crystal  system  method  remark  defect level (+1/0) above EV of 4H-SiC [eV]
interstitial C near the interface of Al2O3 on 4H-SiC(0001)  2.8 Å into the amorphous Al2O3 from interface 1, the Si face, (0001), of 4H-SiC against Al2O3, bonded to 1 Al + 2 O at charge +2, bonded to 2 Al + 1 H + 1 O at charge -2  r2SCAN  one site in one model; a metastable level in HSE06; its rebonding leaves an atom further out short of a bond; the defect moves or rebonds away from this site; the same calculation in HSE06 missed its lab check  0.52